Calculated properties

tetragonal HfCuGe2 [P4/nmm], (101) facet, thickness t = 6.9 Å
functional: DFT-LDA
remark: doubtful: it includes the strain energy of another functional's geometry
surface energy per unit area: 1.94 J m-2

Sc4Zr5 [I4/mmm], (110) surface, 20.2 Å film
functional: PET-OMAD-S (machine-learned potential)
surface energy per unit area: 1.10 J m-2

tetragonal CaLaCo4As4 [P4/mmm], (101) facet, thickness t = 3.7 Å
functional: PET-OMat-S (machine-learned potential)
surface energy per unit area: 0.92 J m-2

hexagonal Ti3Nb3GeSi2 [P-62m], (10-10) facet, thickness t = 5.9 Å
functional: GGA-PBEsol
surface energy per unit area: 2.82 J m-2

Sr3P2 [P-3m1], (10-10) surface, 4.4 Å film
functional: PET-OMat-S+D3(BJ) (machine-learned potential)
surface energy per unit area: 1.13 J m-2

rhombohedral Pd2NiSn4 [R-3m], (11-20) facet, thickness t = 10.5 Å
functional: GGA-PBEsol
surface energy per unit area: 1.02 J m-2

rhombohedral HgPbO3 [R-3], (11-20) facet, thickness t = 11.6 Å
functional: GGA-PBEsol
surface energy per unit area: 0.76 J m-2

orthorhombic antiperovskite Sr3SiO, (100) facet, thickness t = 3.5 Å
functional: HSE
surface energy per unit area: 0.68 J m-2

monoclinic Au8Zn2Sn [C2/m], (100) facet, thickness t = 7.1 Å
functional: SevenNet-l3i5 (machine-learned potential)
surface energy per unit area: 0.66 J m-2

tetragonal BaMgAg [I4/mmm], (100) facet, thickness t = 11.8 Å
functional: PBEsol+D3(BJ)
remark: doubtful: it includes the strain energy of another functional's geometry
surface energy per unit area: 0.81 J m-2

rhombohedral Mg4Cu2Zn [R-3m], (0001) facet, thickness t = 7.0 Å
functional: HSE
remark: doubtful: it includes the strain energy of another functional's geometry
surface energy per unit area: 0.83 J m-2

BaZn2Si2 [I4/mmm], (100) surface, 6.7 Å film
functional: HISS+SOC
remark: doubtful: it includes the strain energy of another functional's geometry
surface energy per unit area: 0.91 J m-2

orthorhombic CaBi2O4 [Fdd2], (010) facet, thickness t = 11.9 Å
functional: HISS+SOC
remark: doubtful: it includes the strain energy of another functional's geometry
surface energy per unit area: 0.17 J m-2

tetragonal Ti4RhCo [P4/mmm], (110) facet, thickness t = 8.5 Å
functional: DFT-LDA
remark: doubtful: it includes the strain energy of another functional's geometry
surface energy per unit area: 2.49 J m-2

monoclinic Pb5SnS6 [C2/m], (010) facet, thickness t = 18.7 Å
functional: vdW-DF3-opt1
remark: doubtful: it includes the strain energy of another functional's geometry
surface energy per unit area: 0.58 J m-2

tetragonal ZrMnGe [I4/mmm], (001) facet, thickness t = 13.5 Å
functional: DFT-LDA
remark: doubtful: it includes the strain energy of another functional's geometry
surface energy per unit area: 1.46 J m-2

trigonal UV2O6 [P-31m], (11-20) facet, thickness t = 9.9 Å
functional: PET-OMat-S (machine-learned potential)
surface energy per unit area: 1.06 J m-2

tetragonal CaRh2GaSi [I4mm], (100) facet, thickness t = 4.1 Å
functional: GGA-PBEsol
surface energy per unit area: 1.72 J m-2

tetragonal ZrAuCu [I4mm], (100) facet, thickness t = 3.4 Å
functional: r2SCAN+SOC
remark: doubtful: it includes the strain energy of another functional's geometry
surface energy per unit area: 1.79 J m-2

cementite-type Cr3C, (001) facet, thickness t = 11.2 Å
functional: HSE
remark: doubtful: it includes the strain energy of another functional's geometry
surface energy per unit area: 2.98 J m-2

monoclinic Sc6CN2 [C2/m], (100) facet, thickness t = 13.7 Å
functional: HSE
remark: doubtful: it includes the strain energy of another functional's geometry
surface energy per unit area: 1.26 J m-2

tetragonal PtPb2 [I4/mcm], (100) facet, thickness t = 7.0 Å
functional: HSE
remark: doubtful: it includes the strain energy of another functional's geometry
surface energy per unit area: 0.32 J m-2

Hf6GaP2 [P-62m], (10-10) surface, 12.3 Å film
functional: SOGGA
remark: doubtful: it includes the strain energy of another functional's geometry
surface energy per unit area: 2.14 J m-2

orthorhombic FeNi5 [Cmmm], (010) facet, thickness t = 20.8 Å
functional: GGA-PBEsol
surface energy per unit area: 2.59 J m-2

rhombohedral B2PSb [R3m], (11-20) facet, thickness t = 5.2 Å
functional: LAK
remark: doubtful: it includes the strain energy of another functional's geometry
surface energy per unit area: 1.17 J m-2

rhombohedral CaLaPTe [R3m], (11-20) facet, thickness t = 19.5 Å
functional: HSE12
remark: doubtful: it includes the strain energy of another functional's geometry
surface energy per unit area: 0.92 J m-2

tetragonal NbRu3 [I4/mmm], (100) facet, thickness t = 3.8 Å
functional: DFT-LDA
remark: doubtful: it includes the strain energy of another functional's geometry
surface energy per unit area: 3.01 J m-2

monoclinic IrPdSi2 [P2_1/m], (010) facet, thickness t = 8.8 Å
functional: DFT-LDA
remark: doubtful: it includes the strain energy of another functional's geometry
surface energy per unit area: 2.16 J m-2

rhombohedral BaSrPdGa [R3m], (11-20) facet, thickness t = 4.4 Å
functional: r²SCAN
surface energy per unit area: 0.54 J m-2

orthorhombic Na3Ca2TaO6 [Fddd], (001) facet, thickness t = 4.9 Å
functional: GGA-PBEsol
surface energy per unit area: 1.07 J m-2

monoclinic AgAsO3 [C2/m], (110) facet, thickness t = 16.3 Å
functional: GGA-PBEsol
surface energy per unit area: 0.69 J m-2

tetragonal MoSn2O6 [P4_2/mnm], (001) facet, thickness t = 14.6 Å
functional: HSE
remark: doubtful: it includes the strain energy of another functional's geometry
surface energy per unit area: 0.76 J m-2